Calculated properties

HfZrO2 (space group P-6) was studied in r²SCAN, where its atomic volume equals 13 Å3/atom.
Within r²SCAN, intermetallic LiCoSn₄ (space group I4/mcm, tetragonal) is found to have a shear elastic modulus of 47 GPa and a Young's modulus of elasticity of 113 GPa.
Within r²SCAN, LiCrMoCl7 (space group C2) is found to have an enthalpy of formation of -1.5 eV atom⁻¹.
intermetallic Pd₄Pt₃Cu₄ (space group C2/m, monoclinic) was studied in r²SCAN, where its atomic volume equals 14 Å3/atom.
Within r²SCAN+rVV10, cesium rubidium selenide (CsRbSe) (space group P4/mmm, tetragonal) is found to have a density ρ of 3.63 g/cm³, an E_hull (compound itself excluded from the hull) of 13 meV per atom and a cohesive energy per atom of 2.72 eV atom⁻¹.
Within r²SCAN0, rubidium hexafluoroniobate(V) (space group R3̄, rhombohedral) is found to have a calculated bandgap of 9.0 eV.
Within r²SCAN, sodium copper iron oxide (Na₂CuFe₃O₈) (space group P2, monoclinic) is found to have a maximum local magnetic moment of 2.97 μB, a μ_0M_s of 0.00 T and an energetic preference for ferromagnetism over the lowest-lying alternative ordering of -146 meV per magnetic atom.
Within r²SCAN, titanium iron cobalt germanide (Ti₂FeCo₆Ge₃) (space group Immm, orthorhombic) is found to have a net magnetization of 0.8 μB per atom.
Ni2InSbO6 (space group R3) was studied in r²SCAN+U, where its calculated lowest direct bandgap equals 2.08 eV.
Li₂Co₂P₃O₁₁ (space group P1, triclinic) was studied in the learned potential PET-OMATPES, at its own relaxed structure and not DFT's, where its MLIP-relaxed volume equals 11.92 Å3/atom, its MLIP formation energy (MLIP-relaxed structures) equals -2.139 eV atom⁻¹ and its MLIP energy above competing phases (MLIP-relaxed structures) equals 30 meV per atom.
manganese palladium fluoride (MnPdF₆) (space group R3̄, rhombohedral) was studied in PBE, where its maximum local magnetic moment equals 2.41 μB, its μ_0M_s equals 0.00 T and its energetic preference for ferromagnetism over the lowest-lying alternative ordering equals -23 meV per magnetic atom.
Ag₃BS₃ (space group R3c, rhombohedral) was studied in r²SCAN, where its atomic volume equals 20 Å3/atom.